First-principles data

Calculations on neutral B<sub>i</sub> in orthorhombic Ag1 Ca2 N1 [Cmcm] (32 atoms per supercell) with DFT-r2SCAN yield a largest atomic shift in the host crystal of 0.740 Å. Calculations on neutral As<sub>i</sub> in monoclinic As2 Na1 Pt1 Rb1 [C2/c] (30 atoms per supercell) with DFT-r2SCAN yield a largest atomic shift in the host crystal of 0.664 Å. Calculations on a neutral Li interstitial in InMnGaF6 [P312] (27-atom cell) with DFT-r2SCAN yield a largest atomic shift in the host crystal of 1.732 Å. With DFT-r2SCAN, we obtain for neutral O<sub>i</sub> in trigonal C2 Ge3 Si7 [P3m1] (36 atoms per supercell) (remark: doubtful: the cells may differ in a second way, such as a distortion that only some of them made, so their differences needn't come from the stated change) a largest atomic shift in the host crystal of 1.315 Å. With DFT-r2SCAN, we obtain for neutral Ti<sub>i</sub> in cubic N1 Ti4 [Pm-3m] (35 atoms per supercell) a largest atomic shift in the host crystal of 1.083 Å. Calculations on neutral H<sub>i</sub> in tetragonal In1 N1 Sc2 Y1 [P4/mmm] (30 atoms per supercell) with DFT-r2SCAN yield a largest atomic shift in the host crystal of 0.184 Å. Calculations on a neutral C interstitial in Ba2AgCu [P-1] (32-atom cell) with DFT-r2SCAN yield a largest atomic shift in the host crystal of 0.466 Å. Calculations on neutral H<sub>i</sub> in monoclinic Ge2 Sc2 Se5 [Cm] (36 atoms per supercell) with DFT-r2SCAN yield a largest atomic shift in the host crystal of 0.380 Å. Calculations on neutral Sn<sub>i</sub> in trigonal Mg4 O8 Si1 Sn1 [P3m1] (42 atoms per supercell) with DFT-HSE06 yield a largest atomic shift in the host crystal of 2.489 Å. Calculations on a neutral Fe interstitial in BaOsFeO6 [P312] (27-atom cell) with DFT-r2SCAN yield a largest atomic shift in the host crystal of 0.382 Å. With DFT-HSE06, we obtain for neutral O<sub>i</sub> in monoclinic As1 Na1 S1 Se1 [Cc] (32 atoms per supercell) a largest atomic shift in the host crystal of 0.509 Å. With DFT-r2SCAN, we obtain for a neutral B vacancy (site 5 of 5) in Ga2B5P6Sb [R3m] (42-atom cell) a largest atomic shift in the host crystal of 1.717 Å. With DFT-r2SCAN, we obtain for neutral Pd<sub>i</sub> in cubic Ca6 Ir1 Pd1 Sr2 [Fm-3m] (30 atoms per supercell) a largest atomic shift in the host crystal of 0.077 Å. With DFT-r2SCAN, we obtain for a neutral Rb interstitial in RbFeGaF6 [P312] (27-atom cell) a largest atomic shift in the host crystal of 0.367 Å. Calculations on neutral Ar<sub>i</sub> in monoclinic Al1 Cs1 Te3 [P2<sub>1</sub>/c] (40 atoms per supercell) with DFT-PBEsol yield a largest atomic shift in the host crystal of 1.008 Å. Calculations on neutral O<sub>i</sub> in K2NiF4-type potassium tetrafluorozincate (35 atoms per supercell) with DFT-r2SCAN yield a largest atomic shift in the host crystal of 1.209 Å.